With r²SCAN+rVV10, we obtain for the antipolar Pbca phase of HfO<sub>2</sub> with Mg substituted on 6.25% of the cation sites and 3.12% of the O sites vacant for charge compensation (on a (111) polar-phase template at -2% epitaxial strain, in its own energetically favored orientation, one Hf<sub>30</sub>Mg<sub>2</sub>O<sub>62</sub> quasirandom configuration) an average effective coordination number of Mg of 5.7, a mean bond length around Mg of 2.112 angstrom, an average effective coordination number of Hf of 6.6, a mean bond length around Hf of 2.114 angstrom, an average effective coordination number of O of 3.4 and a mean bond length around O of 2.114 angstrom.